First-principles data

At the ωB97M-V//ωB97X-D3(BJ) level, gaseous TaF(NH2)⁻ (anion of: amidofluorotantalum) (remark: a ground state's spin is unsure) shows a ground state multiplicity M of 3.
According to ωB97M-V//ωB97X-D3(BJ), gaseous RuI2(CO)2⁻ (anion of: dicarbonyldiiodoruthenium) has a ground state multiplicity M of 2.
According to ωB97M-V//ωB97X-D3(BJ), gaseous ReO2(OMe)⁻ (anion of: methoxodioxorhenium) has a ground state multiplicity M of 2.
According to ωB97M-V//ωB97X-D3(BJ), gaseous ZrMe3⁻ (anion of: trimethylzirconium) has a ground state multiplicity M of 1.
According to ωB97M-V//ωB97X-D3(BJ), gaseous ReMe⁺ (cation of: methylrhenium) has a ground state multiplicity M of 6.
According to ωB97M-V//ωB97X-D3(BJ), gaseous InFI⁺ (cation of: fluoroiodoindium) has a ground state multiplicity M of 1.
At the ωB97M-V//ωB97X-D3(BJ) level, gaseous VO(NH2)⁻ (anion of: amidooxovanadium) shows a ground state multiplicity M of 4.
According to ωB97M-V//ωB97X-D3(BJ), gaseous Mo(CO)3(PMe3)⁺ (cation of: tricarbonyl(trimethylphosphine)molybdenum) has a ground state multiplicity M of 2.